[r2SCANh] Fr2SiS3 (C2/m): calculated minimum direct band gap = 3.99 eV, calculated energy gap including spin-orbit interaction = 3.98 eV, theoretical density = 4.47 g/cc, energy above the lowest-energy combination of other phases = -123 meV/atom
[the Bethe-Salpeter equation (on r2SCAN's bands, from HSE06's gap)] Cs2AgCuO2 (C2/m), gap: HSE06: first bright exciton energy (based on the HSE06 gap) = 1.88 eV